{"formula": "wurtzite aluminum nitride", "sg": "P63mc", "case": "tungsten atom occupying an aluminum lattice site, charge state +2, 1 unpaired electron, free-carrier scattering neglected, directionally averaged", "xc": "r2SCAN + T-matrix and Boltzmann transport", "remark": "this method missed its lab check on dopants that give free carriers; the defect's scattering is probably a little low; leaves out scattering by the defect's spin or reorientation; rough, as it's largely extrapolated to long waves; the force constants are rough", "phononic thermal conductivity at room temperature with 1 × 10²¹ defects per cubic centimetre [W/m·K]": 22.1}
{"formula": "a single Co adatom on Ta(110) with Cu in a quarter of its top layer", "xc": "transition-state theory on RPBE with r2SCAN+rVV10's prefactor", "remark": "not checked against measurements; the adatom is metastable, as it's lower once it enters or rearranges the surface; functionals disagree on its spin; the added element's arrangement is assumed; the prefactor is assumed, and may be tenfold off", "adatom-surface atom exchange rate per path at 25 °C [s⁻¹]": 160, "adatom-surface atom exchange rate per path at 100 °C [s⁻¹]": 21000, "adatom-surface atom exchange rate per path at 250 °C [s⁻¹]": 5.4e+06, "adatom-surface atom exchange rate per path at 400 °C [s⁻¹]": 1.2e+08}
{"formula": "wurtzite Al0.86Sc0.14N(0001) capacitor with short-circuited Rh(111) electrodes", "case": "MFM stack with abrupt interfaces, single-domain FE of 8 cation layers, lower-fraction cation in ordered zigzag chains, FCC rhodium strained to the FE lattice", "xc": "RPBE on r2SCAN+rVV10 geometries", "remark": "the same calculation in r2SCAN+rVV10 missed its lab check; includes any change in the interface's bonding", "ΔφBn on switching P from pointing toward the electrode to pointing away from it [eV]": -0.10}
{"formula": "orthorhombic (oIII, Pca2_1) ZrO2 with 3.12% of its oxygen sites left vacant without charge compensation", "case": "(001) thin film, ε_biaxial = +2%, Zr32O62 supercell, coherent switching via Pbcm with oxygen passing through the cation layers", "xc": "r2SCAN", "remark": "not checked against measurements", "transition-state energy for polarization switching, relative to the initial polar state [meV per formula unit]": 127.9, "energy difference between the reversed and initial states at fixed dopant positions [meV per formula unit]": 2.0, "spontaneous polarization Ps (half the switched charge along c) [μC cm⁻²]": 69.3}
{"formula": "an O vacancy with added 2 H near the interface of amorphous SiO2 on amorphous InGaZnO4", "case": "0.7 Å into the amorphous InGaZnO4 from interface 2", "xc": "HISS", "remark": "one site in one model; includes a wider rearrangement of the stack; an unsure charge correction; a lower structure may be missing; the passivant doesn't stay bonded at the defect; not checked against measurements", "energy of reaction for passivation, atoms referenced to H2 molecules, Fermi energy at midgap of a-InGaZnO4 (negative = exothermic) [eV]": -4.19}
{"formula": "4H-SiC", "sg": "P63mc", "case": "Mg on Si's site next to P on Si's site, 4H polytype, charge +1, C1 symmetry, atom: the defect's P, with 4 C as neighbours", "xc": "HSE06 at r2SCAN's lattice", "highest local vibrational mode (LVM) frequency with only this atom allowed to move [cm-1]": 569}
{"formula": "OH-terminated α-cristobalite SiO2(101) bearing 4.9 single Si–OH groups per square nanometer", "case": "B atom (in BCl; bonded to Cl, and to 2 O of the surface) of the adsorbed product of the step O-H* + O-BCl2* → (O)2BCl* + HCl (earlier: BCl3 binds at O-H and loses Cl as HCl), surface coverage 0.61 nm⁻²", "xc": "HSE06 ΔSCF on r2SCAN+rVV10 geometries", "remark": "its lab check passed, but had no case like this; the product may have lower forms", "B 1s core ionization energy (relative to the vacuum level of the surface with no adsorbate, calibrated using one experimental peak) [eV]": 199.36}
{"formula": "thermal ALD of NiSi on Ni/Si-terminated NiSi(010) (axes b < a < c) from Ni(CO)4, then SiH3N(CH3)2", "case": "doses: 10 Pa for 2 s then 100 Pa for 10 s, with 5 s purges", "xc": "a mean-field microkinetic model on r2SCAN+rVV10//rev-vdW-DF2 (worse than guessing on published processes)", "remark": "this model missed its lab check; growth from the precursor alone may be false; the model has no sink for the precursor's carbon, so any that stays limits growth; saturation is unsure, as dense layers rebuild the surface; no growth of NiSi, with solid C favoured; that may be false, as this functional puts deposition too far uphill; a gap in growth may be false, as a full layer can jam in the model", "net Ni GPC at 200 °C [atoms/nm²]": 0.00, "net Si GPC at 200 °C [atoms/nm²]": 0.00, "net Ni GPC at 300 °C [atoms/nm²]": 0.00, "net Si GPC at 300 °C [atoms/nm²]": 0.00, "net Ni GPC at 400 °C [atoms/nm²]": 0.090, "net Si GPC at 400 °C [atoms/nm²]": 0.18}
{"formula": "CdSe", "sg": "F-43m", "case": "in tension along [110], other stresses relaxed", "xc": "r2SCAN", "initial modulus of elasticity [GPa]": 44}
{"formula": "interstitial Si near the interface of HfO2/SiO2 on Si(001)", "case": "2.5 Å into the amorphous HfO2 from interface 2, the first interface of SiO2 with HfO2, bonded to 1 Hf + 3 O at charge +2, bonded to 1 Hf + 3 O at charge 0", "xc": "r2SCAN", "remark": "one site in one model; one charge is only metastable; the glass itself may hold the carrier; includes a wider rearrangement of the stack; not converged with the cell's size; the same calculation in HSE06 missed its lab check", "energy of the +2/+1 charge transition level above the valence-band maximum of silicon [eV]": 1.25, "energy of the +2/0 charge transition level above the valence-band maximum of silicon [eV]": 1.03}
{"formula": "Ir(111), with a quarter layer of O in fcc hollows (2×2)", "case": "recoil ejection of O from the surface, kick along the outward normal to the O atom, which has 3 O-Ir bonds to the surface and is outermost, 1.02 nm² cell at 0 K", "xc": "r2SCAN molecular dynamics", "remark": "this method missed its lab check on differences between elements' cohesive energies; from the kinematics of one elastic head-on hit from behind, so not a sputtering threshold", "minimum incident He ion energy to reach the recoil threshold [eV]": 7.54, "minimum incident Ne ion energy to reach the recoil threshold [eV]": 4.89, "minimum incident Ar ion energy to reach the recoil threshold [eV]": 5.91, "minimum incident Kr ion energy to reach the recoil threshold [eV]": 8.97, "minimum incident Xe ion energy to reach the recoil threshold [eV]": 12.5, "min. e-beam energy for threshold recoil [keV]": 34.1}
{"formula": "gaseous Au(N2)", "case": "name: (dinitrogen)gold", "xc": "binary-encounter-Bethe (BEB) theory on G0W0 levels//ωB97X-D3(BJ)", "remark": "not checked against measurements", "total ionisation cross section σ_ion for 10 eV electrons [Å²]": 0.167, "total ionisation cross section σ_ion for 12 eV electrons [Å²]": 0.779, "total ionisation cross section σ_ion for 15 eV electrons [Å²]": 2.10, "total ionisation cross section σ_ion for 20 eV electrons [Å²]": 4.17, "total ionisation cross section σ_ion for 30 eV electrons [Å²]": 7.09, "total ionisation cross section σ_ion for 50 eV electrons [Å²]": 9.42}
{"formula": "aqueous equilibrium [Sc(H2O)7]³⁺ + Br⁻ ⇌ [ScBr(H2O)5]²⁺ + 2 H2O", "xc": "ωB97M-V/SMD//B3LYP-D4 with 12 explicit outer waters", "remark": "this method missed its lab check; the method's mean absolute error on like measurements is 2.5 log units; a species may have a lower form", "log K for binding at 25 °C": 0.3, "standard Gibbs free energy of reaction at 25 °C [kJ/mol]": -1.7}
{"formula": "titanium disilicide", "sg": "Cmcm", "case": "Ir impurity, chemical potentials bounded by the elemental phases or spontaneous vacancy formation, competing compounds not considered", "xc": "RPBE on r2SCAN geometries", "remark": "the same calculation in r2SCAN missed its lab check", "equilibrium Ea for Ti-vacancy-assisted diffusion from the ground-state site, Ti-rich [eV]": 9.30, "equilibrium activation energy Q for diffusion via Si vacancies in the Ti-rich limit, measured from its lowest-energy site [eV]": 1.38, "equilibrium activation energy Q for diffusion via Ti vacancies in the Si-rich limit, measured from its lowest-energy site [eV]": 5.86, "equilibrium Ea for Si-vacancy-assisted diffusion from the ground-state site, Si-rich [eV]": 2.07}
{"formula": "monoclinic hafnia", "case": "complex formed by a lutetium atom occupying a hafnium lattice site and a lanthanum atom occupying a hafnium lattice site, charge -1, spin 1/2, about C1 symmetry, nucleus: O with 1 Hf at 2.07 Å, 1 O at 2.13 Å, 1 Lu at 2.14 Å and 1 La at 2.30 Å, with the most spin", "xc": "DD-PBE0 on HSE06 geometries", "remark": "this charge is never the stable one", "isotropic hyperfine interaction with the oxygen-17 nucleus [MHz]": -51.6, "uniaxial hyperfine constant b of the oxygen-17 nucleus (A∥ = a + 2b) [MHz]": -87.0, "oxygen-17 quadrupole coupling constant (QCC) [MHz]": -9.30, "Voronoi spin population of the atom [electrons]": 0.528}
{"formula": "divanadium nitride", "sg": "P-31m", "case": "O_i diffusion, (001) in-plane diffusion, highest-lying saddle configuration, oxygen neighboured by 4 V", "xc": "r2SCAN", "remark": "rough, from a coarse k-mesh", "defect relaxation volume [Å^3]": 6.2}
{"formula": "HfF4(100) with one added HfF4 unit", "case": "reaction Hf* + 4 F* + Si(CH3)3(OCH3)(g) → HfF3(OCH3)(g) + SiF(CH3)3(g) at the added Hf atom (originally bonded to 6 F), 1.52 nm² cell", "xc": "rev-vdW-DF2//r2SCAN+rVV10", "remark": "r2SCAN+rVV10 missed its lab check on which materials etch", "ΔE_overall per atom removed [eV]": 1.22}
{"formula": "monoclinic gallium(III) oxide", "case": "complex formed by an oxygen vacancy and a zirconium atom occupying a gallium lattice site, Ga site: 6-fold O coordination, mean distance 2.00 Å, O site: 3-fold Ga coordination, mean distance 1.87 Å, net moment 1 μB (q = +2) and 0 μB (q = +1), metastable geometry for q = +2", "xc": "HISS", "remark": "one charge is never the lowest (negative U); the pair isn't bound at some charges; such values missed their lab check", "relaxation energy in charge state +2, from the equilibrium geometry of charge state +1 [eV]": 1.47, "Huang–Rhys factor in charge state +2, starting from the geometry of charge state +1": 53, "effective vibrational energy ħΩ of the charge +2 state along the +2/+1 configuration coordinate [meV]": 24, "relaxation energy in charge state +1, from the equilibrium geometry of charge state +2 [eV]": 1.62, "Huang–Rhys factor in charge state +1, starting from the geometry of charge state +2": 48, "effective vibrational energy ħΩ of the charge +1 state along the +2/+1 configuration coordinate [meV]": 30}
{"formula": "amorphous mixed oxide of indium, gallium and zinc in the atomic proportions 3:1:2", "case": "O atom (bonded to 1 In, 1 Ga and 2 Zn; 2.70 Å from the defect) at interstitial H (charge -1; as a hydroxyl; nearest metals Ga at 2.3 Å, Zn at 2.5 Å, In at 2.6 Å, In at 2.8 Å and Zn at 2.8 Å)", "xc": "r2SCAN", "remark": "such values missed their lab check; a learned potential made the glass; it may ionize in a larger cell; metals trap two of the electrons, and in HSE06 such forms are almost never as stable as charge +1", "¹⁷O quadrupole coupling constant (C_Q) [MHz]": -2.69, "asymmetry ηQ of the quadrupole coupling tensor": 0.66}
{"formula": "2H-MoS2 (P63/mmc) substitutionally doped with nitrogen to 7.7×10²⁰ cm⁻³ (2.08% of the sulfur sites)", "case": "non-SOC calculation, bulk layered phase, ordered array of charge-neutral dopants, undoped lattice constants from r2SCAN+rVV10", "xc": "TASK on r2SCAN+rVV10 geometries", "remark": "not checked against measurements", "VBM shift upon doping, with host-core alignment [eV]": 0.176, "unfolded spectral weight of the valence band maximum [%]": 80, "VBM weight on N [%]": 5.2, "CBM shift upon doping, with host-core alignment [eV]": 0.055, "fraction of spectral weight preserved at the conduction band edge [%]": 93, "percentage contribution of nitrogen to the conduction band minimum (CBM) [%]": 0.3}
{"formula": "aqueous oxidation of the Ge-H bond of Ge(SiH3)3-H (a SiGe cluster model) by peracetic acid with HF", "case": "3 additional explicit water molecules, 1 M preassociated etchant, single-step oxidation", "xc": "ωB97M-V/SMD//B3LYP-D4", "remark": "this method missed its lab check; B3LYP-D4 and ωB97M-V disagree, so the saddle may be misplaced; probably too high, as this functional overestimates saddles with a long O-O bond; ωB97M-V's barriers for Ge and SiGe are far above those from measured etch rates", "gas-phase electronic energy component of the Gibbs free energy of activation at 25 °C [kJ/mol]": 80.8, "continuum solvation contribution to ΔG‡ at 25 °C [kJ/mol]": 1.4, "ΔZPVE term in ΔG‡ (25 °C) [kJ/mol]": -6.3, "thermal enthalpy correction to ΔG‡ (excluding ZPE) at 25 °C [kJ/mol]": 2.8, "entropic contribution (−TΔS‡) to the Gibbs free energy of activation at 25 °C [kJ/mol]": 48.6}
{"formula": "amorphous indium gallium oxide with an atomic In:Ga ratio of 1:2", "case": "O atom (bonded to 3 In; 2.77 Å from the defect) at an O vacancy holding two H (charge 0; as two H on metals; the missing O was bonded to 2 Ga; nearest metals Ga at 1.7 Å, Ga at 1.9 Å, Ga at 2.6 Å, In at 3.4 Å and In at 3.5 Å)", "xc": "r2SCAN", "remark": "such values missed their lab check; a learned potential made the glass; includes a lasting rearrangement of the glass", "¹⁷O quadrupole coupling constant (C_Q) [MHz]": 5.43, "asymmetry ηQ of the quadrupole coupling tensor": 0.17}
{"formula": "La-doped Pbcn HfO2 (6.25 cat.% La) with compensating O vacancies on 1.56% of O sites", "case": "lattice-matched to the polar phase's (001) plane under -1% biaxial strain, own minimum-energy orientation, cation disorder from a single Hf30La2O63 SQS", "xc": "r2SCAN+rVV10", "remark": "not checked against measurements", "calculated band gap (counting any defect levels) [eV]": 3.92}
{"formula": "AlH(CH3)2(ad) → Al(CH3)2(ad) + H(ad) on Al/Ir-terminated IrAl(110) precovered with 7.8 × 10¹⁴ Cl atoms/cm²", "case": "lateral cell area: 1.02 nm²", "xc": "harmonic transition-state theory on optB88-vdW//rev-vdW-DF2", "remark": "the same calculation in rev-vdW-DF2 missed its lab check on clean surfaces' barriers; the saddle has no imaginary mode on a rigid slab; the layer rearranges into a higher form than its reference, and a lower one may exist; the saddle is mainly another motion than the bond's breaking", "300 °C reverse rate constant per site at unit coverages, log10(k/s⁻¹)": 6.3}